We ran PET-OMat-S (machine-learned potential) on Zr$_{2}$TiRh$_{3}$ (No. 123) and found that its formation energy is -0.75 eV per atom.
When ZrRhCoAl (No. 216) is calculated with PET-OMat-S (machine-learned potential) (remark: not the ground state), the formation energy is -0.73 eV per atom.
When AlAsGeSe (No. 156) is calculated with PBEsol+D3(BJ), the formation energy is -0.30 eV per atom.
We ran LDA on ordered In$_{0.5}$Ga$_{0.5}$S (No. 5) and found that its formation energy is -0.54 eV per atom.
We ran revTPSS on ordered In$_{1.5}$Al$_{1.5}$NAs$_{2}$ (No. 156) (remark: doubtful: it includes the strain energy of another functional's geometry) and found that its formation energy is -0.16 eV per atom.
When lithium orthovanadate (No. 121) is calculated with PBEsol, the formation energy is -2.39 eV per atom.
We ran HSE06 on SrCu$_{2}$Ga$_{3}$ (No. 191) (remark: doubtful: it includes the strain energy of another functional's geometry) and found that its formation energy is -0.32 eV per atom.
When WRu$_{3}$ (No. 194) is calculated with LDA (remark: doubtful: it includes the strain energy of another functional's geometry), the formation energy is -0.06 eV per atom.